## Al5CoTi2 (space group #12)
HISS results
density of states within about 0.2 eV of the Fermi level: 0.307 states/eV per atom
shear modulus (Hill average): 79.70 GPa
Young's modulus (Hill average): 196.3 GPa
Poisson's ratio (Hill average): 0.232
longitudinal speed of sound in a polycrystal: 7.506 km/s
transverse speed of sound in a polycrystal: 4.436 km/s